r2SCAN predicts that ZnIn₂O₄ in Pnma, No. 62 has a mean longitudinal polar phonon of 55 meV.

r2SCAN gives Ba₃Bi₂O₆ in I4/mmm, No. 139 a mean longitudinal polar phonon of 50 meV.

r2SCAN gives half-Heusler ZrRhSb a mean longitudinal polar phonon of 30 meV.

r2SCAN gives In₂WO₆ in P4₂/mnm, No. 136 a mean longitudinal polar phonon of 76 meV.